ZrSe2/MgBr2 heterostructure (ZrSe2 bottom, MgBr2 top), layers parallel, AbC CaB stacking, stacking written from the bottom layer up, anion sites capitalized, lattice mismatch fully accommodated by strain | r2SCAN+rVV10 (remark: not checked against measurements) | energy relative to AbC AbC stacking 63.08 meV per unit cell | interlayer spacing between the facing atomic planes 3.823 Å | electrostatic potential step (vacuum above minus below) 100.2 mV
isolated slab with 6 metal-atom layers built from bulk ferroelectric Pca21 ZrO2 in the (001) orientation, polar axis c, 1×2 cell, with 2 × (OH⁻ added on the positive face and H⁺ added on the negative face), doped with 1 N for O and 1 F for O per 53 Å² cell, dopants in the middle layers | one-shot HSE06 on r2SCAN+rVV10 orbitals and geometries (remark: not checked against measurements) | solution energy (taking up HF and NH3 and giving off H2O) 1.530 eV per N
zinc-blende GaAs in F-43m, S on As's site next to interstitial H, charge 0, C3v symmetry | HSE06 at r2SCAN's lattice | bond length H-Ga (at the defect, 64-site cell, one k-point) 1.615 Å | mean distance from S to 3 Ga neighbours (for the defect's S, 64-site cell, one k-point) 2.383 Å
amorphous In-Ga oxide (In:Ga = 3:1), O atom (bonded to 2 In and 1 Ga; 2.88 Å from the defect) at an O vacancy (charge +2; the missing O was bonded to 4 In; nearest metals In at 2.5 Å, In at 2.6 Å, In at 2.7 Å, In at 2.8 Å and Ga at 2.9 Å) | LAK on r2SCAN geometries (remark: such values missed their lab check; a learned potential made the glass) | quadrupole coupling C_Q of ¹⁷O 5.61 MHz
Ni2Si (dinickel silicide) in Pnma, orthorhombic, Sb_Si, Δμi ≤ 0 and vacancy E_f ≥ 0 as the only bounds on the rich limits, no limits from other compounds | RPBE on r2SCAN geometries (remark: not checked against measurements) | solution energy (Ni-rich, Sb from bulk Sb) 0.48 eV | solution energy (Si-rich, Sb from bulk Sb) 2.02 eV
ZrSi2 (zirconium disilicide) in Cmcm, orthorhombic, Sc solute, Δμi ≤ 0 and vacancy E_f ≥ 0 as the only bounds on the rich limits, no limits from other compounds | PBEsol on r2SCAN geometries (remark: the same calculation in r2SCAN missed its lab check) | equilibrium activation energy of diffusion by Zr vacancies, from its most stable site (Zr-rich) 9.24 eV | equilibrium activation energy of diffusion by Zr vacancies, from its most stable site (Si-rich) 6.55 eV
polar orthorhombic (Pca21) ZrO2 with Ge on 6.25% of the cation sites and Ce on 6.25% of the cation sites, stress-free, one quasi-random Zr28Ge2Ce2O64 cell | r2SCAN+rVV10 | density 6.053 g/cm³ | effective polar phonon frequency 259 cm-1
Pca2₁ ZrO2 with La on 6.25% and Mo on 3.12% of the cation sites, zero stress, one Zr29La2MoO64 SQS supercell, best unconstrained minimum-energy path found for switching 32 f.u. | r2SCAN+rVV10 | volume per cation site (at the transition state) 34.85 Å³ | calculated band gap (at the transition state) 2.67 eV
RhH(PF3)4 on Rh(111) with 5.7 preadsorbed CO per nm², cell cross-section 1.57 nm^2 | r2SCAN+rVV10//rev-vdW-DF2 (remark: the same calculation in rev-vdW-DF2 missed its lab check on clean surfaces; the slab's lower magnetic state isn't used) | adsorption energy (negative if bound) -2.26 eV
wurtzite aluminium nitride in P63mc, hexagonal, Sr_Al, total spin moment of 1 μB in the 0 charge state and 0 μB in the -1 charge state | DD-r2SCAN | transition level above valence band (0/-1) 1.84 eV | transition level below conduction band (0/-1) 4.80 eV
amorphous HfO2 on amorphous In3GaZn2O8, O atom (bonded to 1 Ga at 1.84 Å and 2 Hf at 2.07 to 2.25 Å; 2.6 Å from the defect's centre; 0.7 Å into the amorphous HfO2 from the interface) at an O vacancy (charge +2; 0.5 Å into the amorphous In3GaZn2O8 from the interface) in a stack | PBEsol ΔSCF on HSE06 geometries (remark: atoms' shifts narrowly missed their lab check; one small model of the interface; includes a wider rearrangement of the stack) | core-level O 1s binding-energy shift (relative to the mean line inside the amorphous HfO2 without the defect) 0.71 eV | initial-state part of the O 1s shift (relative to the mean line inside the amorphous HfO2 without the defect) 0.68 eV | final-state (screening) part of the O 1s shift (relative to the mean line inside the amorphous HfO2 without the defect) 0.03 eV
amorphous In-Ga-Zn oxide (In:Ga:Zn = 1:4:1), O atom (bonded to 3 Ga; to 3 Ga and 1 Zn without the defect; 2.41 Å from the defect) at interstitial H (charge +1; as a hydroxyl; nearest metals Ga at 2.4 Å, Ga at 2.4 Å, Zn at 2.4 Å, Ga at 2.8 Å and Zn at 3.1 Å) | r²SCAN (remark: such values missed their lab check; a learned potential made the glass) | quadrupole coupling C_Q of ¹⁷O 4.02 MHz | field-gradient asymmetry η 0.59
the reaction SiH2Cl2* → SiH2Cl* + Cl* on Ni/Si-terminated NiSi(111) precovered with 1.9 dmap per nm², 1.54 nm² cell, dmap: 1-dimethylamino-2-propoxide | optB88-vdW//rev-vdW-DF2 (remark: the same calculation in rev-vdW-DF2 missed its lab check on clean surfaces' barriers; the layer has a lower arrangement that the search missed; the barrier may be too high, as the path starts above the reactants' lowest state; only an estimate, as no saddle converged; the clean surface's cell may differ in width; the clean surface's value is doubtful; it binds differently on the clean surface) | energy of the transition state less that on the clean surface, both relative to the gas 0.23 eV
α-In2Se3-type monolayer of Al2Se3 at the transition state of uniform reversal with its dipole opposite to the polar form's, CN4 metal down, CN6 metal up, applied field D/ε0 normal to the layer, upward positive, frozen atoms | r2SCAN+rVV10 (remark: not checked against measurements) | energy relative to its polar form at -2 V/nm 171.36 meV per 5-atom cell | energy relative to its polar form at -1 V/nm 158.09 meV per 5-atom cell | energy relative to its polar form at -0.4 V/nm 150.18 meV per 5-atom cell | energy relative to its polar form at 0 V/nm 144.93 meV per 5-atom cell | energy relative to its polar form at 0.4 V/nm 139.70 meV per 5-atom cell | energy relative to its polar form at 1 V/nm 131.88 meV per 5-atom cell
an extra Nb atom in amorphous W64B20N16, relaxed from the largest voids, mean over sites | PBEsol on r2SCAN geometries (remark: the same calculation in r2SCAN missed its lab check; a learned potential made the glass; single hops understate the barrier to diffusion) | barrier of the easiest single hop 2.72 eV | solution energy at the easiest hop's saddle (against bulk Nb) 2.53 eV
hydroxylated anatase TiO2(001) with 4.7 terminal OH/nm², reaction O-H* + Ti(C5Me5)(OMe)3 → O-Ti(C5Me5)(OMe)2* + MeOH (first ligand exchange), periodic surface cell, 1.28 nm² | r2SCAN+rVV10 | H-O distance at the transition state (a bond that the reaction forms) 1.35 Å | Ti-O distance at the transition state (a bond that the reaction forms) 2.62 Å | O-H distance at the transition state (a bond that the reaction breaks) 1.10 Å | Ti-O distance at the transition state (a bond that the reaction breaks) 1.95 Å | lower bound on the transition state's imaginary frequency 59 cm-1
Ga2O3 in the amorphous phase, O atom (bonded to 3 Ga; 2.84 Å from the defect) at an O vacancy holding two H (charge +2; as one H on metal and a hydroxyl; the missing O was bonded to 3 Ga; nearest metals Ga at 1.7 Å, Ga at 2.1 Å, Ga at 2.9 Å, Ga at 3.3 Å and Ga at 3.4 Å) | LAK on r2SCAN geometries (remark: such values missed their lab check; a learned potential made the glass) | quadrupole coupling C_Q of ¹⁷O 6.23 MHz
non-crystalline In-Zn oxide of metal composition In:Zn = 1:3, Zn atom (bonded to 4 O; 3.50 Å from the defect) at an O vacancy holding one H (charge +1; as H on metal; the missing O was bonded to 4 Zn; nearest metals Zn at 1.9 Å, Zn at 2.0 Å, Zn at 2.0 Å, Zn at 3.0 Å and Zn at 3.5 Å) | r²SCAN (remark: such values missed their lab check; a learned potential made the glass) | quadrupole coupling C_Q of ⁶⁷Zn -13.8 MHz | field-gradient asymmetry η 0.52
Ge-centred dangling bond with O₂Ge back-bonds near the interface of GeO2 on Ge(001), model #2, 1.1 Å into the amorphous GeO2 from interface 1, total charge 0, reaction: Ge• + HCl → Ge-Cl + H | HISS (remark: one path at one site in one model; the released atom ends up bonded, not free; may include a change elsewhere in the stack; not checked against measurements) | energy of the transition state relative to the neutral dangling bond alone and HCl in the gas 0.71 eV
TiAl (titanium monoaluminide) in P4/mmm, tetragonal, L1₀, in-plane biaxial tension on (100) with εxx = εyy and σzz = 0, z normal to the plane | r²SCAN | biaxial modulus (at small strain) 192 GPa
clean (110) surface of InSb, reaction GaCl3(g) → GaCl2* + Cl* (dissociative adsorption; GaCl2 goes to the Sb atom and Cl to the In atom) at two bonded surface atoms (bare In and bare Sb), periodic surface cell, 1.80 nm² | transition-state theory on RPBE//r2SCAN+rVV10 (remark: r2SCAN+rVV10 missed its lab check on barriers) | log10 of the rate constant of crossing the barrier in s⁻¹ (from the adsorbed state, 300 °C) 7.0 | log10 of the rate constant of crossing the barrier in s⁻¹ (from the adsorbed state, 400 °C) 7.9 | log10 of the rate constant of crossing the barrier in s⁻¹ (from the adsorbed state, 500 °C) 8.5
diffusion of oxygen along the Σ3 (111)[1-10] symmetrical tilt grain boundary in face-centered cubic iridium | PBEsol (remark: the same calculation in r2SCAN missed its lab check) | activation energy including any defect formation (along [1-10]) 2.60 eV | activation energy including any defect formation (along [11-2]) 2.60 eV | activation energy in the easiest direction minus the bulk's -0.05 eV | activation energy in the easiest direction minus the bulk's, plus the segregation energy -0.21 eV
amorphous multicomponent oxide with In, Ga and Zn cations in a mole ratio of 1:3:6, O atom (bonded to 2 Ga and 1 Zn at 1.82 to 2.03 Å), defect-free, melt-quenched sample 7 | HSE06 on r2SCAN geometries (remark: such values missed their lab check; a learned potential made the glass) | quadrupole coupling C_Q of ¹⁷O 5.32 MHz
amorphous In-Ga-Zn oxide (In:Ga:Zn = 2:1:3), Zn atom (neighbours O at 1.91, 1.93, 1.99 and 2.01 Å; nearest metal Zn at 2.95 Å; 3.49 Å from the defect) at an O vacancy (charge +2; the missing O was bonded to 2 In and 2 Zn; nearest metals Zn at 1.8 Å, In at 2.6 Å, Zn at 2.6 Å, In at 2.7 Å and In at 3.4 Å) | r²SCAN (remark: such values missed their lab check; a learned potential made the glass; includes a lasting rearrangement of the glass) | quadrupole coupling C_Q of ⁶⁷Zn -21.4 MHz | field-gradient asymmetry η 0.31